OH-terminated m-ZrO2(-111) (4.5 bridging OH nm⁻²), surface Zr atom (bonded to 6 O, and to As of the adsorbate; 1.6 Å below the adsorbate-free surface's top heavy atom) beside intact adsorbed AsH3, coverage 0.75 per nm² by r2SCAN ΔSCF on r2SCAN+rVV10 geometries (remark: its lab check passed, but had no case like this; less sure for a transition metal in a compound) => ΔEB(Zr 3d5/2) relative to the substrate line -0.26 eV, initial-state Zr 3d5/2 chemical shift referenced to the substrate signal -0.33 eV, final-state component of the Zr 3d5/2 CLS (referenced to the substrate line) 0.07 eV
α-cristobalite SiO2(101) slab bearing 4.9 single silanols (≡Si-OH) per square nanometer of surface, band of the O-H stretch of hydrogen-bonded OH bonded to Hf and Si (one mode per cell) at the reacting site before the step O-HfCl3* + Me2NNH2 → O-HfCl2(NHNMe2)* + HCl (earlier: HfCl4 binds at O-H and loses Cl as HCl), 1.6 nm² cell by r2SCAN+rVV10 (remark: such values missed their lab check in r2SCAN+rVV10; rough for a hydrogen-bonded group) => anharmonic vibrational frequency in the Morse approximation 3326 1/cm
one Ag-for-Al substitution 2.9 Å deep in NiAl(100) with Al termination by r2SCAN+rVV10 on rescaled rev-vdW-DF2 geometries (remark: the same calculation in rev-vdW-DF2 missed its lab check on pure metals; the clean slab may be magnetic) => E_sub (Ag replacing Al, solid Ag and Al as references) 1.56 eV
a bilayer of GaSe-type GaInS2 (S-In-Ga-S from the bottom) on ZrS2 in AbC AbbA stacking, sites lettered from the bottom, anions in capitals, strained to a common lattice by HSE06-D3(BJ) on r2SCAN+rVV10 geometries (remark: not checked against measurements) => electrostatic potential offset between vacuum plateaus (top minus bottom) 433.6 mV
bixbyite indium oxide, N_O-V_In, on the In site with 6 O neighbours at a mean 2.19 Å, net spin 1 μB at charge +3 and 0 μB at charge +2 by r2SCAN (remark: it has rearranged away from the named sites; one charge is never the lowest (negative U); the same atoms are lower as another defect; one charge would lose its carrier to a band; the host also self-traps holes; from an extrapolated curve; such barriers missed their lab check, and real ones can be far lower) => ΔEb for h⁺ capture (Marcus), initial charge state +2 0.36 eV
amorphous phase of Na2Si2O5, reaction Si-O + HF → Si-F + H-O of one molecule with one Si-O bond, at one 1.57 Å bond picked for a low transition state, with the attacked Si bonded to 4 O, and the leaving O to 1 Si and 3 Na at angles of 94°, 99° and 127° to the bond by rev-vdW-DF2 on r2SCAN+rVV10 geometries (remark: the same calculation in r2SCAN+rVV10 missed its lab check on reaction energies; a learned potential made the glass; other bonds change too; the search is unsure in glasses with a metal; the attacked bond doesn't fully break) => ΔrE relative to the infinitely separated molecule and glass, negative if exoergic -1.03 eV
As_Ga in the vicinity of the Al2O3/In0.5Ga0.5As(001) (As-terminated) interface, 5.4 Å into the In0.5Ga0.5As from interface 2, the lower As-terminated (001) face of In0.5Ga0.5As against Al2O3, at a site bonded to 4 As by HISS (remark: one site in one model; the same calculation in HSE06 missed its lab check) => Hubbard U of the defect level, U_eff, with q = +1 as the middle charge state 0.29 eV, Hubbard U of the defect level, U_eff, with q = 0 as the middle charge state 0.75 eV
NH2/NH-terminated β-Si3N4(0001) (6.0 NH2 nm⁻², 6.0 NH nm⁻²), band of the Si-N stretch of NH2 bonded to Si (2 modes per cell) at the reacting site before the step N-H* + SiMe3Cl → N-SiMe2Cl* + CH4, 1.5 nm² cell by rev-vdW-DF2 (remark: not checked against measurements) => absolute IR intensity A per cell (E-field perpendicular to the surface) 39 km/mol
fluorinated wurtzite ZnO(10-10) with 11.9 F/nm², reaction Zn(acnac)* + F* + Hacnac(g) → Zn(acnac)2* + HF(g) (acnac = 4-iminopent-2-en-2-olate) at a top Zn atom (originally bonded to 4 F and 1 O), 1.34 nm² cell by RPBE//r2SCAN+rVV10 (remark: not checked against measurements; the surface is metastable, as it has a lower form) => ligand-uptake reaction energy -0.14 eV
zinc blende GaN with Be on 4.17% of the cation sites and Si on 4.17% of the cation sites, stress-free, one quasi-random Ga44Be2Si2N48 cell by HSE06 on r2SCAN+rVV10 geometries (remark: not checked against measurements) => valence-band maximum relative to that of the wurtzite phase, aligned at the anions 0.01 eV, CBM relative to wurtzite CBM (aligned at the anions) -0.21 eV
fifth transition state in the aqueous cleavage of the Si-N bond of Si(NH2)2(OH)-NHSiH3 (a cluster model of silicon nitride) by H3PO4, 3 further explicit waters, etchant at 1 mol/L, associative path; at this point: Si-N breaks by B3LYP-D4/C-PCM => internuclear distance of the scissile Si–N bond to the leaving group 3.080 Å, imag. freq. (abs. value) 57 1/cm
amorphous Al2O3 bearing OH, in a rearranged configuration, recoil ejection of Al(OH) from the surface, kick along the outward normal to the group Al(OH) as a whole, which has 3 Al-O bonds to the surface and whose Al lies 1.63 Å below the highest atom, 1.11 nm² cell at 0 K by HSE06 on r2SCAN geometries (remark: not checked against measurements; a learned potential made the glass) => ΔE for removal of neutral Al(OH) to infinity (all atoms frozen) 12.07 eV
reaction 9 Cu(P(CH3)3)(acac)(g) + 9 [Al(CH3)2Cl]2(g) → Cu9Al4(s) + 9 Al(acac)Cl2(g) + 5 Al(CH3)3(g) + 9 P(CH3)3(g) + 21 CH3(g), acac: acetylacetonate by optB88-vdW//rev-vdW-DF2 (remark: this method missed its lab check, putting depositions too far uphill) => reaction energy without zero-point or thermal corrections 27.05 eV, Gibbs free energy of reaction at 200 °C and 1 bar partial pressure of each gas 7.24 eV, Gibbs free energy of reaction at 300 °C and 1 bar partial pressure of each gas 3.68 eV, Gibbs free energy of reaction at 400 °C and 1 bar partial pressure of each gas 0.19 eV
amorphous HfO2 with 6.7 OH/nm², reaction O-H* + Ta(NMe2)5 → O-Ta(NMe2)4* + HNMe2 (first ligand exchange), 1.19 nm² cell by HSE06-D3(BJ)//r2SCAN+rVV10 (remark: r2SCAN+rVV10 missed its lab check on barriers; a barrierless path may exist; one patch of a glass that a learned potential made; the path ends above the lowest product, and the step's own rise may be far lower) => overall energy barrier including desorption (largest rise from any state to a later one) 0.15 eV
Ti substituting for Si at the coincidence interface of tetragonal WSi2(110) with N-terminated TiN(111), one solute atom per 0.71 nm², matched at 4:9 surface cells, rotated by 0.2°, TiN strained by 1.2% and 0.4% by PBEsol (remark: the same calculation in r2SCAN missed its lab check; an idealized interface, with no sites tried inside the TiN; the fracture surfaces are metastable) => Rice-Wang strengthening energy per solute atom (positive = strengthening, negative = embrittling), solute remaining on the WSi2 surface 0.20 eV
clean hexagonal La2O3(0001), ordered monolayer of the carboxylic acid C19H38O2 (R-COOH → RCOO* + H*, R = octadecyl, H* on a surface anion), 3.74 molecules per nm², 2 per cell by BEEF-vdW on rev-vdW-DF2 geometries (remark: not checked against measurements; includes a rearrangement of the surface) => per-molecule reaction energy ΔEr (from the uncoated surface and gaseous reactant, ΔEr < 0 favorable) -2.66 eV
clean TiN(100), surface N atom (bonded to 5 Ti, and to W of the adsorbate; level with the adsorbate-free surface's top heavy atom) beside the adsorbed product of the step WF6 → WF5* + F*, coverage 0.86 per nm² by PBEsol ΔSCF on r2SCAN+rVV10 geometries (remark: its lab check passed, but had no case like this; the program warned about the relaxation's electronic state; the product may have lower forms) => EB(N 1s) (EF = 0, calibrated to one experimental line) 398.05 eV, ΔEB(N 1s) relative to the substrate line 0.62 eV
polar orthorhombic (Pca21) HfO2 with Sc on 6.25% of the cation sites and Mo on 3.12% of the cation sites, stress-free, one quasi-random Hf29Sc2MoO64 cell, uniform polarization reversal with the polar and spacer layers swapping roles by PBEsol (remark: not checked against measurements; another path to the same state is lower) => energy barrier for polarization reversal 79.6 meV per formula unit
amorphous In-Zn mixed oxide with a molar In-to-Zn ratio of 5:1, In atom (bonded to 5 O; 3.37 Å from the defect) at an O vacancy holding one H (charge +1; as H on metal; the missing O was bonded to 2 In and 1 Zn; nearest metals Zn at 1.9 Å, In at 2.2 Å, In at 2.5 Å, Zn at 3.2 Å and In at 3.2 Å) by r2SCAN (remark: not checked against measurements; a learned potential made the glass; without the cell's charged background, about 0.2 eV higher per unit of positive charge; with the core hole its sign may differ) => ΔEB(In 1s, initial state) with respect to the pristine-film In average 0.38 eV, change in the atom's initial-state In 1s binding energy on introducing the defect 0.08 eV
clean Mo(110) surface after addition of 4.8 S/nm², recoil ejection of S from the surface, kick along the outward normal to the S atom, which has 3 S-Mo bonds to the surface and is outermost, 0.84 nm² cell at 0 K, one trajectory after a recoil of 6.297 eV by r2SCAN molecular dynamics => F_restoring on S at t = 8.9 fs 3.96 eV/Å, F_restoring on S at t = 19.91 fs 3.76 eV/Å, F_restoring on S at t = 35.28 fs 1.75 eV/Å, F_restoring on S at t = 52.91 fs 1.06 eV/Å, F_restoring on S at t = 82.58 fs 0.42 eV/Å
water-induced splitting of the Si–N linkage of Si(NH2)2(OH)-NHSiH3 (a molecular model of silicon nitride) in aqueous media, 4 further explicit waters, in pure water, associative path by PBE0-D3(BJ)/SMD//B3LYP-D4 (remark: this method missed its lab check; ωB97M-V's Si-N barriers are far below those from measured etch rates) => Gibbs energy of activation at 25 °C taken as the largest increase from the reactants or any preceding minimum 54.5 kJ/mol, log10 of the reaction rate per bond in 1/s from the Eyring equation for pure water at 25 °C 3.3
Os (P63/mmc), Mn on Os's site by PBEsol on r2SCAN geometries => magnetic moment on the Mn atom 0 μB
the gas-phase protolysis Si(CH3)4 + HBr → SiBr(CH3)3 + CH4 by ωB97X-D3(BJ) => change in entropy from reactants to products at 298 K and 1 bar 6.3 J/(mol K), ΔZPE of reaction 8.9 kJ/mol
cubic gallium arsenide, As_Ga-Zn_Ga, in its lowest form at each charge by r2SCAN => relaxation volume at charge +1, Fermi level at the top of the valence band 3.9 Å³, relaxation volume in charge state +1 with the Fermi level at the conduction band minimum 21.7 Å³, minimum dE_f/dε over defect orientations for biaxial tensile strain in the (001) plane, q = +1, EF at the VBM -21 meV/%, upper bound over defect orientations of the formation energy change per unit tensile biaxial strain in the (001) plane, charge +1, Fermi level at VBM -20 meV/%, strain sensitivity of the defect formation energy under [110] uniaxial tensile stress, signed minimum over orientations (q = +1, Fermi level at VBM) -10 meV/%, max. dE_f/dε over orientations (uniaxial stress ∥ [110], tensile ε > 0, q = +1, EF = E_VBM) -9 meV/%
hydrogenated amorphous SiCN with 21 atomic percent hydrogen (simulated as Si46N32C26H28), reaction Si-H + HBr → Si-Br + H2 of one molecule with one Si-H bond, at one 1.49 Å bond picked for a low product, with the attacked Si bonded to 1 H, 2 N and 1 C, and the leaving H to 1 Si by PBE0-D3(BJ) on r2SCAN+rVV10 geometries (remark: the glass is a bond-switching model; this glass's gap and easiest reactions may be those of defects) => calculated Γ-point band gap of the cell before the molecule is introduced 4.65 eV, calculated Γ-point band gap of the supercell in the pre-reaction complex 4.65 eV, calculated Γ-point band gap of the cell at the transition state 4.23 eV, calculated band gap Eg of the simulation cell (Γ point, product) 4.63 eV
B-niobium pentoxide (#15), Fe_i by HSE06 (remark: a lower state may be missing; a further charge may be stable; this method missed its lab check) => lowest charge state that is stable 0.00 e
adsorbed WOCl3 on tetragonal WSi2(112) (Si termination, Si precoverage 14.5 nm⁻²), 1.24 nm² cell by RPBE//rev-vdW-DF2 (remark: the same calculation in rev-vdW-DF2 missed its lab check on clean surfaces; the surface itself rearranges; the layer rearranges into a lower form than its reference; an adsorbed state may be short-lived; the search may have missed a lower arrangement of the layer) => adsorption energy penalty vs. the clean surface (positive = weaker binding) 0.21 eV
regular Zr-O bond in the interfacial region of orthorhombic Hf0.5Zr0.5O2(100) on amorphous SiO2, 0.6 Å into the orthorhombic Hf0.5Zr0.5O2 from interface 1, total charge 0, reaction: Zr-O + H2O → Zr-OH + H-O by HSE06 (remark: one path at one site in one model; a route with other bond changes is lower; not checked against measurements) => energy at the top of the minimum-energy path relative to the unreacted neutral site and isolated H2O 0.48 eV
AuAl2 (Fm-3m), Sb on Au's site by optB86b-vdW on r2SCAN geometries (remark: not checked against measurements) => heat of solution of antimony (references: bulk Sb and bulk Au) 2.11 eV
hydroxylated anatase TiO2(001) surface (4.7 terminal OH/nm²), surface Ti atom (bonded to 5 O, and to O of the adsorbate; 1.5 Å below the adsorbate-free surface's top heavy atom) beside intact adsorbed EtCOOH, coverage 0.78 per nm² by r2SCAN+rVV10 (remark: the real surface's full reconstruction is left out) => shortest Ti–O bond length 1.87 Å, max. Ti-O bond distance 2.04 Å, interatomic distance of the Ti-O bond (substrate to adsorbate) 2.01 Å
zinc-blende ZnSe (F-43m), Ti on Zn's site, in its lowest form at each charge by HSE06 (remark: not checked against measurements) => change in charged-state formation energy at EF = VBM, q = +2, hydrostatic ΔV/V = -1.5% 85 meV, change in charged-state formation energy at EF = VBM, q = +2, hydrostatic ΔV/V = +1.5% -84 meV, formation energy shift for q = +2 at EF = EV under -2% in-plane biaxial strain on (001), energetically preferred orientation 203 meV, formation energy shift for q = +2 at EF = EV under +2% in-plane biaxial strain on (001), energetically preferred orientation 91 meV, E_form(ε = -1%) − E_form(ε = 0), uniaxial σ ∥ [110], q = +2, EF = EV, lowest-energy orientation 112 meV, E_form(ε = +1%) − E_form(ε = 0), uniaxial σ ∥ [110], q = +2, EF = EV, lowest-energy orientation 26 meV
graphene (free-standing) with a divacancy whose 4 rim atoms are N instead of C, plus one Br atom by transition-state theory on RPBE-D3(0) on r2SCAN+rVV10 geometries (remark: not checked against measurements; the atom probably desorbs more easily than it passes; rough, by a factor of ten or more; no tunnelling) => log10 k (k in s⁻¹) for crossing the sheet's penetration barrier at 25 °C, starting from the landing site -49.7, log10 k (k in s⁻¹) for crossing the sheet's penetration barrier at 400 °C, starting from the landing site -15.8